Simulation summary

1. KRbAu2 (#225), biaxially strained by -1.6% in the (001) plane: PBEsol+D3 frequency of the lowest Γ-point optical mode (negative values denote imaginary frequencies) 53.38 1/cm
2. HfSSe (#156): PBE0 calculated E_g 1.96 eV
3. Sc2InAlN4 (#12), ε = +2.4% along [100], all other strain components zero: PBE strain energy 7.317 meV/atom, uniaxial stress σ (positive in tension) 8.832 GPa
4. B-Ta2O5 (#15), biaxially strained by +2.4% in the (001) plane: HSE06@PBE calculated E_g 4.84 eV [measured: unstrained Ta2O5 (phase not stated): band gap 4.0 eV (approximate)]
5. Fe3Ni5 (#25): PBE longest Ni bond length in the first coordination shell 2.588 Å
6. BaPd2Sb2 (P4/mmm), -2% biaxial strain in the (001) plane: LDA electronic density of states near the Fermi level (within about 0.2 eV) 0.528 states/eV per atom
7. TiWN (#8): PET-MAD-S 1.6 (machine-learned potential) V/N 12.0 A^3/atom
8. TiHfO4 (#65): HSE06 calculated E_g 3.72 eV [measured: TiHfO4 (orthorhombic, Pbcn): optical gap 3.42 eV (film, annealed, indirect allowed transition, XPS Hf:Ti 0.38:0.62, optical absorption)]
9. ZnHgSTe (P4/mmm): PBEsol theoretical density 8.000 g/cm3, nearest-neighbor distance averaged over all atoms 2.728 Å, a-axis length 4.024 Å, c-axis lattice parameter 5.455 Å, Zn-site bond length averaged over the 6 nearest neighbours 2.806 Å
10. Te2MoO9 (Cmmm): HSE06@PBE calculated smallest valence-to-conduction band gap at the same k-point 2.677 eV
11. Pb2TiSnO6 (Pmm2), +1.5% biaxial strain in the (010) plane: r2SCAN0 calculated E_g 4.04 eV
12. Rh5B4 (#194): PBE (remark: doubtful) electronic density of states near the Fermi level (within about 0.4 eV) 0.332 states/eV per atom